Calculated properties

We ran DD-PBE0 on HSE06 geometries on Fe on Ga's site next to Zn on Ga's site in beta-Ga2O3 (C2/m) (charge -1, spin 5/2, on the Ga site with 4 O at a mean 1.84 Å and the Ga site with 6 O at a mean 2.00 Å, about C1 symmetry) and found that its N↑ − N↓ summed over all Fe atoms is 4.30 electrons, its N↑ − N↓ summed over all Ga atoms is 0.03 electrons, its N↑ − N↓ summed over all O atoms is 0.66 electrons and its N↑ − N↓ summed over all Zn atoms is 0.01 electrons. When Au on Si's site in 3C-SiC (F-43m) (3C polytype, charge -2, spin 1/2, about Cs symmetry, nucleus: Si with 4 C at 1.81 to 1.90 Å, 4.99 Å from the atom with the most spin) is calculated with HSE06, the local spin population from Voronoi analysis is 0.010 electrons, the integrated s spin density inside the atomic PAW sphere is 0.001 electrons, the p-orbital spin population in the atom's PAW sphere is 0.001 electrons and the d-projected spin magnetization within the atom's PAW sphere is 0.002 electrons. We ran PBEsol + non-self-consistent spin-orbit coupling on rescaled r²SCAN geometries on a free-standing 1.99 nm thick (001) film of Al3Hf (I4/mmm) (D022 structure, 9 atomic layers, both faces Al-terminated, 300 K, current along [110]) (remark: not checked against measurements) and found that its Sharvin conductance per width GSh/W at a Fermi-level offset of -0.2 eV is 9.31 G₀/nm, its Sharvin conductance per width GSh/W at a Fermi-level offset of -0.1 eV is 9.20 G₀/nm, its Sharvin conductance per width GSh/W at a Fermi-level offset of +0.1 eV is 9.20 G₀/nm and its Sharvin conductance per width GSh/W at a Fermi-level offset of +0.2 eV is 9.24 G₀/nm. When the band of the Si-O stretch of OH bonded to Si (mixed with the motion of the slab's own bonds; the higher in wavenumber of 2 such; 2 modes per cell) at the reacting site before the step O-HfCl3* + N2H4 → O-HfCl2(NHNH2)* + HCl (earlier: HfCl4 binds at O-H and loses Cl as HCl) on α-cristobalite SiO2(101) with 4.9 single silanols per nm² (1.6 nm² cell) is calculated with r²SCAN+rVV10 (remark: such values missed their lab check in r2SCAN+rVV10), the intensity-weighted mean harmonic frequency is 983 cm^-1 and the harmonic wavenumber with deuterium substituted for hydrogen is 959 cm^-1. When an As vacancy in the interfacial region between HfO2 and the Ga-terminated GaAs(001) substrate (1.8 Å from interface 1 toward the GaAs bulk, top cation-terminated (001) GaAs/HfO2 boundary, bonds to 4 Ga) is calculated with HSE06 (remark: one site in one model; one charge is only metastable; this method missed its lab check; includes rebonding), the vertical charge transition level above the GaAs VBM (charge +2 → +1) is 0.78 eV, the relaxation energy after the vertical transition from charge +2 to +1 is 1.04 eV and the total mass-weighted displacement, +2/+1 is 9.2 amu^½ Å. When the reaction Se-Se + H2S → Se-SH + H-Se of one molecule with one Se-Se bond in GeSe2 in the amorphous state (at one 2.36 Å bond picked as typical, with the attacked Se bonded to 1 Se and 1 Ge, and the leaving Se to 1 Ge and 1 Se at an angle of 98° to the bond) is calculated with PBE0-D3(BJ) on r²SCAN+rVV10 geometries (remark: a learned potential made the glass; the highest of 2 saddles), the calculated Γ-point band gap of the cell at the transition state is 2.08 eV. We ran r²SCAN ΔSCF on r²SCAN+rVV10 geometries on an N atom (bonded to 2 C and Zr, and to Ga of the surface; N-C 1.47 Å, N-Zr 2.35 Å, N-surface Ga 2.16 Å) of intact adsorbed ZrCp(NMe2)3 on amorphous InGaZnO4 surface at a coverage of 6.9 OH per nm² (surface concentration Γ = 0.86 nm⁻²) (remark: not checked against measurements; one small patch, and a learned potential made the glass; the surface is metastable, as it has a lower form; at best metastable, as a reacted form is lower) and found that its N 1s core-level shift (CLS) vs. gas-phase CpZr(NMe2)3 N bonded to 2 C and Zr, mean of 3 alike atoms is 0.31 eV, its initial-state part of the N 1s shift (relative to N bonded to 2 C and Zr in gaseous ZrCp(NMe2)3, a mean over 3 such atoms) is 1.40 eV and its final-state (screening) part of the N 1s shift (relative to N bonded to 2 C and Zr in gaseous ZrCp(NMe2)3, a mean over 3 such atoms) is -1.09 eV. When an O atom (bonded to 3 In and 1 Ga; 3.32 Å from the defect) at an O vacancy holding two H (charge +2; as one H on metal and a hydroxyl; the missing O was bonded to 2 In and 2 Ga; nearest metals Ga at 1.9 Å, In at 2.2 Å, In at 2.3 Å, Ga at 3.3 Å and Ga at 3.5 Å) in a-InGaO (In:Ga = 2:1) is calculated with HSE06 on r²SCAN geometries (remark: such values missed their lab check; a learned potential made the glass; the sign means little, as η is near 1), the ¹⁷O quadrupolar coupling constant C_Q is 1.98 MHz. We ran rev-vdW-DF2//r²SCAN+rVV10 on the etch step (*Ge)2(*GeCl)SiCl + Cl2(g) → (*Ge)(*GeCl)SiCl2 + *GeCl (Cl2 breaking the Si-Ge back bond) on Cl/Si0.5Ge0.5(100)-(2×1) at a coverage of one Cl on each dimer atom (fourfold-coordinated Si, initially 2.04 Å from Cl and 2.38/2.39/2.46 Å from its Ge neighbors, 2.39 Å bond dissociates, 1.22 nm² simulation cell) (remark: not checked against measurements; one random arrangement of the alloy) and found that its ΔE_rxn from isolated reactants to product is -1.58 eV. We ran PBE0-D3(BJ)/SMD//B3LYP-D4 on Ge–Ge bond oxidation in GeH2(GeH3)-GeH3 (a germanium cluster model) by H2O2 in aqueous solution ([etchant] = 1 mol/L, no additional explicit waters, single-step oxidation) (remark: this method missed its lab check) and found that its Gibbs energy change ΔG for forming the prereaction complex from the separated reactants at 25 °C is 20.7 kJ/mol and its Gibbs free energy of the product complex relative to the separated reactants at 25 °C is -319.2 kJ/mol. We ran LAK on r²SCAN geometries on an O atom (bonded to 4 In; 2.56 Å from the defect) at an O vacancy holding one H (charge +1; as H on metal; the missing O was bonded to 4 In; nearest metals In at 2.0 Å, In at 2.2 Å, In at 2.2 Å, In at 2.3 Å and Ga at 3.3 Å) in amorphous oxide with a metal composition of In:Ga:Zn = 3:2:1 (remark: such values missed their lab check; a learned potential made the glass) and found that its ¹⁷O quadrupolar coupling constant C_Q is 2.32 MHz. We ran HSE06 on r²SCAN+rVV10 geometries on ZrO2 with the monoclinic P21/c structure and dual cation substitution by Sc (12.5%) and W (6.25%) (zero pressure, one Zr26Sc4W2O64 SQS) (remark: not checked against measurements) and found that its highest occupied state relative to that of the ferroelectric Pca2_1 phase (anion alignment) is -0.01 eV and its anion-aligned conduction band edge, with the polar Pca21 phase's conduction band edge as zero is 0.08 eV. When the band of the antisymmetric C-H stretch of CH3 bonded to N (the highest in wavenumber of 3 such; 2 modes per cell) at the reacting site after the step Hf(NMe2)4 → Hf(NMe2)3* + NMe2* on bare GaN(10-10) (1.0 nm² cell) is calculated with r²SCAN+rVV10 (remark: not checked against measurements; the product may have lower forms), the IR intensity per cell with the field normal to the surface is 0.1 km/mol. When the reaction Co(tmeda)Cl2* → Co(CH3N(CH3)CH2CHN(CH3)CH3)Cl2* + H* on Si-terminated CoSi2(111) precovered with 8.1 Cl per nm² (1.49 nm² cell, tmeda: tetramethylethylenediamine) is calculated with RPBE//rev-vdW-DF2 (remark: the barrier may be far too high, as the path may not begin at the reactant's lowest pose; the surface itself rearranges; the clean surface was searched harder than the layer; it binds differently on the clean surface; the clean surface's value is doubtful), the ETS(covered) − ETS(clean), both relative to the gas phase is 2.46 eV. We ran r2SCAN on the (Ta_{Hf} + C_{O}) complex in orthorhombic HfO2 (No. 29) (charge -3, at a 4-fold site of O, C1 symmetry, local vibrational mode: the only one, mainly a stretch of Ta-C) (remark: its lab check passed, but had no case like this) and found that its harmonic isotopic shift Δν relative to ¹²C on ¹³C labeling of the defect's C atom is -28.4 cm^-1. We ran r2SCAN on an H atom (of a hydroxyl; nearest O at 0.973 and 2.42 Å; its O has Ga at 2.01 Å (which has 5 O), In at 2.20 Å (6 O)) at interstitial H (charge -1; as a hydroxyl; nearest metals Ga at 2.4 Å, Ga at 2.6 Å, In at 2.7 Å, Ga at 2.9 Å and In at 2.9 Å) in amorphous In-Ga oxide (In:Ga = 1:2) (remark: such values missed their lab check, which had only other elements; a learned potential made the glass; metals trap two of the electrons, and in HSE06 such forms are almost never as stable as charge +1; includes a lasting rearrangement of the glass) and found that its C_Q (e²qQ/h) of ²H is 0.277 MHz and its quadrupolar asymmetry parameter ηQ is 0.02. When the reaction Bi(CH3)3(g) → Bi(CH3)2* + CH3* (dissociative adsorption; Bi(CH3)2 goes to the As atom and CH3 to the Ga atom) at two bonded surface atoms (bare Ga and bare As) on clean GaAs(110) surface (surface supercell of 1.35 nm²) is calculated with rev-vdW-DF2//r²SCAN+rVV10 (remark: r2SCAN+rVV10 missed its lab check on barriers), the energy barrier measured from the adsorbed state is 1.17 eV, the apparent barrier referenced to separated reactants is 0.45 eV, the reverse reaction barrier is 1.81 eV and the max(Ej − Ei) over all states i and later states j of the reaction path is 1.17 eV. When MoCp(CO)2(NO) adsorbed on Mo(110) precovered with 9.1 CO per nm² (A = 1.75 nm²) is calculated with rev-vdW-DF2 (remark: this method missed its lab check on clean surfaces; an adsorbed state may be short-lived; it may split as it lands), the coverage-induced change in adsorption energy from the clean surface (positive if weaker) is 1.13 eV. We ran HSE06 on r²SCAN geometries on a Ga atom (with a share of the trapped electrons; neighbours O at 1.84, 1.86 and 1.89 Å; nearest metal Ga at 2.83 Å; 1.71 Å from the defect) at an O vacancy (charge 0; the missing O was bonded to 2 Ga and 1 Zn; nearest metals Zn at 1.6 Å, Ga at 1.7 Å, Ga at 1.7 Å, Ga at 3.2 Å and Ga at 3.7 Å) in amorphous Ga-Zn oxide (Ga:Zn = 5:1) (remark: such values missed their lab check; a learned potential made the glass) and found that its quadrupole interaction constant C_Q of the ⁷¹Ga nucleus is 21.3 MHz and its quadrupolar asymmetry parameter ηQ is 0.58. We ran HSE06 on a Si dangling bond (backed by three Si, a model of the Pb1 centre) near the interface of SiO2 on a Si(001) substrate (model #3) (1.0 Å into the Si from interface 1, total charge -1, reaction: Si-H → bare Si + H in a nearby bond) (remark: one path at one site in one model; the bonds that change differ from those named; this method missed its lab check) and found that its energy of the transition state relative to the neutral passivated site alone and an electron at the conduction edge of Si is 2.46 eV and its energy of the final state relative to the neutral passivated site alone and an electron at the conduction edge of Si is 2.24 eV. We ran RPBE//r²SCAN+rVV10 on the reaction SnI3* + F* + HI(g) → SnI4* + HF(g) at a top Sn atom (originally bonded to 6 F) on (001) SnF4 (cell area 1.65 nm²) (remark: not checked against measurements; a state may be metastable) and found that its reaction energy of ligand uptake is -0.16 eV. We ran rev-vdW-DF2 on WBr5(ads) → WBr4(ads) + Br(ads) on tetragonal WSi2(112) (Si termination, Si precoverage 14.5 nm⁻²) (A = 1.24 nm²) (remark: the layer rearranges into a lower form than its reference; the search may have missed a lower arrangement of the layer) and found that its W-Br bond length in the transition state (breaking bond) is 3.86 Å, its transition-state imaginary-mode wavenumber with immobile slab atoms, sign dropped is 16 cm^-1, its Bader charge on the adsorbate in the transition state (net) is -1.25 e and its ΔZPE‡ (forward) is -0.01 eV. We ran PBEsol on r²SCAN+rVV10 geometries on a shorted capacitor of wurtzite Al0.67Sc0.33N (0001) between Pt(111) electrodes (8 cation planes thick, ordered alloy with zigzag chains of the rarer cation, fcc Pt strained to fit the film, abrupt single-domain model, with Ga in place of all the outermost cations at its top interface, polarized away from the top interface) (remark: the same calculation in HSE06 missed its lab check) and found that its electron barrier Φe at the interface with negative bound polarization charge is 1.33 eV, its electron SBH at the interface on the head side of the polarization vector is 1.88 eV, its φBp at the interface where P points from the electrode into the film is 1.53 eV and its EF − EV at the interface that the polarisation points towards is 0.98 eV. When a Ru_{i} center in zircon-type ZrSiO4 is calculated with r2SCAN, the r_min(Ru–O), charge state q = +5 is 1.81 Å, the r_min(Ru–O), charge state q = +4 is 1.97 Å, the r_min(Ru–O), charge state q = +3 is 2.01 Å, the r_min(Ru–O), charge state q = +2 is 2.05 Å, the r_min(Ru–O), charge state q = +1 is 2.06 Å and the r_min(Ru–O), charge state q = 0 is 2.03 Å. We ran ωB97X-D3(BJ) on the transition state of the gas-phase protolysis Cu(acac)2 + (CH3)2NNH2 → Cu(CH3N(CH3)NH)(acac) + Hacac (doublet path; Hacac: acetylacetone (enol), acac: acetylacetonate) and found that its d(Cu–O) of the breaking bond is 2.27 Å, its MBO of the breaking Cu–O bond is 0.16, its d(H–N) of the breaking bond is 1.37 Å, its MBO of the breaking H–N bond is 0.36, its r_Cu–N (forming bond) is 1.95 Å and its Mayer bond order of the forming Cu-N bond is 1.02. We ran a mean-field microkinetic model on optB88-vdW//rev-vdW-DF2 (worse than guessing on published processes) on thermal HfSi ALD on Si-terminated HfSi(210) (b < c < a) using a HfI4/SiH2I2 pulse sequence (doses: 10 Pa for 2 s then 100 Pa for 10 s, with 5 s purges) (remark: this model missed its lab check; some by-products' volatility is assumed; no growth of HfSi; that may be false, as this functional puts deposition too far uphill) and found that its net Hf GPC at 400 °C is 0.00 atoms/nm² and its net Si GPC at 400 °C is 0.00 atoms/nm². We ran harmonic transition-state theory on rev-vdW-DF2 on the reaction C2H6* → 2 CH3* on Al-terminated D023-ZrAl3(110) (remark: this method missed its lab check on barriers) and found that its lg(k_fwd/s⁻¹) at 200 °C is -14.9, its lg(k_fwd/s⁻¹) at 300 °C is -10.2, its lg(k_fwd/s⁻¹) at 400 °C is -7.0, its log10 of the reverse rate coefficient in s⁻¹ per surface site at 300 °C, for unit coverages of the reacting species is -10.5 and its common logarithm of the reaction probability per molecule striking the surface from the gas at 300 °C is -22.2. When defect complex V_O + 2 F near the heterointerface of a monoclinic HfO2(001) film on amorphous SiO2 (interface 2, 0.5 Å deep in the monoclinic HfO2) is calculated with HISS (remark: one site in one model; shallow levels aren't counted; includes a wider rearrangement of the stack), the stable charge across the gap of monoclinic HfO2 is 0.00 e. When the reaction of Ta(CH3)3Cl2 with HCOOH to form Ta(HCOO)(CH3)3Cl and HCl in the gas phase is calculated with CCSD(T)//ωB97X-D3(BJ) (remark: the same calculation in ωB97M-V missed its lab check on activation energies; the saddle lies below the separated products; its basis overbinds saddles with such heavy atoms, so the barrier is probably too low), the enthalpic barrier at 298 K from infinitely separated reactants along the singlet reaction path is -2.3 kJ/mol. When a single Pb adatom on the Pt(100) surface is calculated with PBEsol (remark: the same calculation in r2SCAN+rVV10 missed its lab check on metal adatoms), the adsorption energy relative to the free atom (negative = bound) is -5.686 eV. We ran DD-RSH-CAM on interstitial Ag in B-Nb2O5 (C2/c) and found that its r_min(Ag–O), charge state q = +5 is 1.90 Å, its r_min(Ag–O), charge state q = +4 is 1.94 Å, its r_min(Ag–O), charge state q = +3 is 2.08 Å, its r_min(Ag–O), charge state q = +2 is 2.06 Å and its r_min(Ag–O), charge state q = +1 is 2.10 Å. We ran PBE0-D3(BJ)//ωB97X-D3(BJ) on the reactant adduct of the vapor-phase abstraction step Zn(CH3)2 + O → Zn(CH2)(CH3) + OH (triplet electronic state) (remark: not checked against measurements; a structure keeps a stray imaginary mode) and found that its H(298 K) − ΣH(free reactants, 298 K) is -72.9 kJ/mol.